First-principles data

Compound & Symmetry & Functional & Remark & Formation energy referenced to the P4/nmm phases of TaVSi and TiVSi [meV atom⁻¹] \\
\hline
Ta3TiV4Si4 & I4mm, No. 107 & MS1 & doubtful: it includes the strain energy of another functional's geometry & -13.49 \\
TaTiV2Si2 & P4mm, No. 99 & PET-MAD-S 1.6 (machine-learned potential) & - & -4.353 \\